DFT (r2SCAN) gives FeRu4Ga3 intermetallic [No. 139] a minimum Fe–Ru interatomic distance of 2.58 Å and a minimum Ru–Ga interatomic distance of 2.58 Å.

r2SCAN+rVV10 predicts that Hg2WBr8 [P-1] has a minimum W–Br interatomic distance of 2.43 Å and a minimum Hg–Br interatomic distance of 2.59 Å.

DFT (r2SCAN) predicts that calcium iron silicide (CaFeSi2) [No. 11] has a minimum Fe–Si interatomic distance of 2.30 Å and a minimum Ca–Si interatomic distance of 2.96 Å.

r2SCAN+rVV10 predicts that BaSrAu2Bi2 intermetallic [No. 164] has a minimum Au–Bi interatomic distance of 2.82 Å, a minimum Sr–Au interatomic distance of 3.46 Å and a minimum Ba–Bi interatomic distance of 3.62 Å.

DFT (r2SCAN) predicts that Ni2Pd3 intermetallic [No. 15] has a minimum Ni–Pd interatomic distance of 2.56 Å.

DFT (r2SCAN) gives Y3Cu2Ga4 [C2/m] a minimum Cu–Ga interatomic distance of 2.46 Å, a minimum Y–Ga interatomic distance of 2.95 Å and a minimum Y–Cu interatomic distance of 3.01 Å.

DFT (r2SCAN) gives lanthanum iridium fluoride (LaIrF6) [No. 163] a minimum Ir–F interatomic distance of 2.01 Å and a minimum La–F interatomic distance of 2.35 Å.

DFT (r2SCAN) gives La2CoCu3 [Pmm2] a minimum Co–Cu interatomic distance of 2.43 Å, a Cu–Cu nearest-neighbor distance of 2.45 Å, a minimum La–Co interatomic distance of 3.00 Å and a minimum La–Cu interatomic distance of 3.04 Å.

DFT (r2SCAN) predicts that Ni12GaSn3 intermetallic [No. 123] has a minimum Ni–Ga interatomic distance of 2.48 Å, a Ni–Ni nearest-neighbor distance of 2.48 Å and a minimum Ni–Sn interatomic distance of 2.59 Å.

r2SCAN+rVV10 predicts that Sb3TeAt7 [No. 156] has a minimum Sb–Te interatomic distance of 2.97 Å and a minimum Sb–At interatomic distance of 3.12 Å.

r2SCAN+rVV10 gives K2(SH)I [P21/m] a minimum H–S interatomic distance of 1.35 Å, a minimum K–S interatomic distance of 3.21 Å and a minimum K–I interatomic distance of 3.40 Å.

r2SCAN+rVV10 gives TlZnSbSe3 [P21/m] a minimum Zn–Se interatomic distance of 2.47 Å, a minimum Sb–Se interatomic distance of 2.64 Å and a minimum Tl–Se interatomic distance of 3.21 Å.